Simulation summary

compound; symmetry; method; result
CeCo2Ge2; I4/mmm; DFT (r2SCAN); "states at the Fermi level per eV per atom of its element (Ce 5d) 0.56; states at the Fermi level per eV per atom of its element (Ce 4f) 1.26; states at the Fermi level per eV per atom of its element (Co 3d) 0.66; states at the Fermi level per eV per atom of its element (Ge 4s) 0.034; states at the Fermi level per eV per atom of its element (Ge 4p) 0.24"
ZrNi2Cu; Pmmn; DFT (r2SCAN); "states at the Fermi level per eV per atom of its element (Zr 4d) 0.61; states at the Fermi level per eV per atom of its element (Ni 3d) 0.37; states at the Fermi level per eV per atom of its element (Cu 3d) 0.13"
Gd7Pd3; P6_3mc; DFT (r2SCAN); "states at the Fermi level per eV per atom of its element (Gd 5d) 0.67; states at the Fermi level per eV per atom of its element (Gd 4f) 0.025; states at the Fermi level per eV per atom of its element (Pd 4d) 0.083"
Mg2PdGa3; P6_3/mmc; DFT (r2SCAN); "states at the Fermi level per eV per atom of its element (Pd 4d) 0.12; states at the Fermi level per eV per atom of its element (Ga 4s) 0.067; states at the Fermi level per eV per atom of its element (Ga 4p) 0.25"
MnPt; P4/mmm; DFT (r2SCAN); "states at the Fermi level per eV per atom of its element (Mn 3d) 0.040; states at the Fermi level per eV per atom of its element (Pt 5d) 0.031"
Sc5Pt9Ge7; P-6; DFT (r2SCAN); "states at the Fermi level per eV per atom of its element (Sc 3d) 0.31; states at the Fermi level per eV per atom of its element (Pt 5d) 0.098; states at the Fermi level per eV per atom of its element (Ge 4s) 0.008; states at the Fermi level per eV per atom of its element (Ge 4p) 0.16"
AgGeTeSe; P4mm; r²SCAN+rVV10; "states at the Fermi level per eV per atom of its element (Ag 4d) 0.19; states at the Fermi level per eV per atom of its element (Ge 4s) 0.099; states at the Fermi level per eV per atom of its element (Ge 4p) 0.22; states at the Fermi level per eV per atom of its element (Te 5s) 0.020; states at the Fermi level per eV per atom of its element (Te 5p) 0.32; states at the Fermi level per eV per atom of its element (Se 4p) 0.52"
Mg3TiPt4; P4/mmm; DFT (r2SCAN); "states at the Fermi level per eV per atom of its element (Ti 3d) 1.28; states at the Fermi level per eV per atom of its element (Pt 5d) 0.20"
LaSiP; Cmcm; DFT (r2SCAN); "states at the Fermi level per eV per atom of its element (La 5d) 0.27; states at the Fermi level per eV per atom of its element (La 4f) 0.074; states at the Fermi level per eV per atom of its element (Si 3p) 0.15; states at the Fermi level per eV per atom of its element (P 3p) 0.070"
Sc6MnGa5; Immm; DFT (r2SCAN); "states at the Fermi level per eV per atom of its element (Sc 3d) 0.81; states at the Fermi level per eV per atom of its element (Mn 3d) 1.33; states at the Fermi level per eV per atom of its element (Ga 4s) 0.025; states at the Fermi level per eV per atom of its element (Ga 4p) 0.24"
Sr2Rh3IrSb4; P-4m2; DFT (r2SCAN); "states at the Fermi level per eV per atom of its element (Sr 4d) 0.33; states at the Fermi level per eV per atom of its element (Rh 4d) 0.51; states at the Fermi level per eV per atom of its element (Ir 5d) 0.69; states at the Fermi level per eV per atom of its element (Sb 5s) 0.044; states at the Fermi level per eV per atom of its element (Sb 5p) 0.32"
Ti4VBi2; I4/mcm; DFT (r2SCAN); "states at the Fermi level per eV per atom of its element (Ti 3d) 1.19; states at the Fermi level per eV per atom of its element (V 3d) 0.27; states at the Fermi level per eV per atom of its element (Bi 6s) 0.006; states at the Fermi level per eV per atom of its element (Bi 6p) 0.21"